Computed values

S diffusion along the Σ3 (111)[1-10] symmetric tilt grain boundary in fcc Rh / DFT-r2SCAN (remark: this method missed its lab check) / energy change on segregation from the lowest-energy site in bulk Rh (negative if energetically favourable) -0.08 eV
Ni diffusion along the coincidence interface of Rh(111) with β-Si<sub>3</sub>N<sub>4</sub>(0001), matched at 25:3 surface cells, rotated by 30°, Si3N4 strained by 2% and 2% / DFT-r2SCAN (remark: this method missed its lab check; an idealized interface) / energy change on segregation from the lowest-energy site in bulk Rh (negative if energetically favourable) -0.33 eV